First-principles data

[r²SCAN+rVV10] cubic SrS(100) deposited on cubic ZnS(100): separation work = 0.648 J m-2, shortest distance across the interface = 2.27 Å, dipole-induced potential shift at the interface = -1.33 eV
[r²SCAN+rVV10] Pm-3m YbHg(111) on Fm-3m Au(111): separation work = 2.43 J m-2, shortest distance across the interface = 2.83 Å, work function difference (YbHg minus Au) = -2.62 eV
[r²SCAN+rVV10 with HSE06 band edges] interface between Ni(001) and Sr-terminated SrHfO₃(101): Schottky barrier Φ_n = 2.58 eV
[r²SCAN+rVV10] tetragonal ZnGa₂Se₄(100) deposited on cubic Si(100): separation work = 1.33 J m-2, shortest distance across the interface = 2.27 Å, dipole-induced potential shift at the interface = 0.926 eV
[r²SCAN+rVV10] Fm-3m Al(110) on I4/mmm Ca4Bi2O(001), fit 2 (remark: this method failed a lab check: work of separation): separation work = 0.760 J m-2
[DFT (r2SCAN)] cubic ScHf₆N₈ [Fm3̄m, cubic]: shear elastic modulus = 186 GPa, Young's modulus = 449 GPa
[r²SCAN+rVV10 with HSE06 band edges] chalcopyrite CuBS₂(110)/tetragonal Na₂HgO₂(110): valence band discontinuity ΔE_v (positive if higher in CuBS₂) = 1.40 eV, conduction band discontinuity ΔE_c (positive if higher in CuBS₂) = 1.34 eV
[r²SCAN with HSE06 band edges] BAs(110)/CoSi₂ interface (remark: this method failed a lab check: a barrier's change between two contacts on one III–V crystal; this method failed a lab check: a barrier's change between two nitrides or other such compounds on Si or Ge): Schottky barrier Φ_n = 1.44 eV, Schottky barrier Φ_p = 0.324 eV
[r²SCAN+rVV10] Cmcm InPO4(010) on P42/mnm GeO2(101): separation work = 0.651 J m-2, shortest distance across the interface = 1.87 Å, dipole-induced potential shift at the interface = -0.229 eV
[r²SCAN+rVV10] fcc Al(100) deposited on B2 HoMg(100): separation work = 2.44 J m-2, shortest distance across the interface = 2.81 Å, work function difference (Al minus HoMg) = 1.34 eV
[r²SCAN+rVV10] tetragonal YSi₂(001) deposited on cubic Ir(100), lattice match 2: separation work = 6.51 J m-2, shortest distance across the interface = 2.32 Å, work function difference (YSi₂ minus Ir) = -1.16 eV
[r²SCAN+rVV10 with HSE06 band edges] cubic Ge(100)/cubic YN(100): valence band discontinuity ΔE_v (positive if higher in Ge) = 1.42 eV, conduction band discontinuity ΔE_c (positive if higher in Ge) = 1.02 eV